cubic Y2O3 (Ia-3), interstitial O, net spin 0 μB at charge 0 and 1 μB at charge -1, in a metastable form at charge 0
functional: HISS
remark: a lower electronic state was found; one charge is never the lowest (negative U); from an extrapolated curve; such values missed their lab check
Franck–Condon energy E<sub>FC</sub> in final charge state -1, from the ground-state geometry of initial charge state 0: 5.08 eV

silicon (Si), Zn-C pair (Zn<sub>Si</sub>–C<sub>i</sub>), spin magnetic moments of 1 and 0 μB in charge states -1 and -2, respectively, metastable in charge state -1
functional: r2SCAN
remark: the same atoms are lower as another defect; such values missed their lab check
Franck–Condon energy E<sub>FC</sub> in final charge state -1, from the ground-state geometry of initial charge state -2: 0.08 eV
S<sub>HR</sub> in charge state -1, from the geometry of charge state -2: 2.6
effective phonon frequency ħΩ for charge state -1 in the -1/-2 configuration coordinate diagram: 30 meV
Franck–Condon energy E<sub>FC</sub> in final charge state -2, from the ground-state geometry of initial charge state -1: 0.08 eV
S<sub>HR</sub> in charge state -2, from the geometry of charge state -1: 2.6
effective phonon frequency ħΩ for charge state -2 in the -1/-2 configuration coordinate diagram: 30 meV

rutile TiO2 (P42/mnm), W on Ti's site, net spin 1 μB at charge +1 and 2 μB at charge 0
functional: DD-r²SCAN
remark: depends on the cell's size; from an extrapolated curve; such values missed their lab check
Franck–Condon energy E<sub>FC</sub> in final charge state 0, from the ground-state geometry of initial charge state +1: 0.77 eV
S<sub>HR</sub> in charge state 0, from the geometry of charge state +1: 16

4H-silicon carbide, Sc-vacancy pair (Sc<sub>Si</sub>–V<sub>Si</sub>), both defects at cubic (k) sites of the Si sublattice, net magnetic moment 1 μB when the charge is 0 and 2 μB when it is -1
functional: HISS
remark: the same atoms are lower as another defect; the spin is unsure; may be a broken-symmetry spin state; such values missed their lab check
Franck–Condon energy E<sub>FC</sub> in final charge state 0, from the ground-state geometry of initial charge state -1: 0.57 eV
S<sub>HR</sub> in charge state 0, from the geometry of charge state -1: 8.2
effective phonon frequency ħΩ for charge state 0 in the 0/-1 configuration coordinate diagram: 64 meV
Franck–Condon energy E<sub>FC</sub> in final charge state -1, from the ground-state geometry of initial charge state 0: 0.49 eV
S<sub>HR</sub> in charge state -1, from the geometry of charge state 0: 7.6
effective phonon frequency ħΩ for charge state -1 in the 0/-1 configuration coordinate diagram: 58 meV

monoclinic hafnia, Nb-Si pair (Nb<sub>Hf</sub>–Si<sub>Hf</sub>), spin magnetic moments of 1 and 2 μB in charge states 0 and -1, respectively, metastable in charge state 0
functional: r2SCAN
remark: such values missed their lab check
Franck–Condon energy E<sub>FC</sub> in final charge state 0, from the ground-state geometry of initial charge state -1: 0.82 eV
S<sub>HR</sub> in charge state 0, from the geometry of charge state -1: 15
effective phonon frequency ħΩ for charge state 0 in the 0/-1 configuration coordinate diagram: 47 meV
Franck–Condon energy E<sub>FC</sub> in final charge state -1, from the ground-state geometry of initial charge state 0: 0.78 eV
S<sub>HR</sub> in charge state -1, from the geometry of charge state 0: 15
effective phonon frequency ħΩ for charge state -1 in the 0/-1 configuration coordinate diagram: 45 meV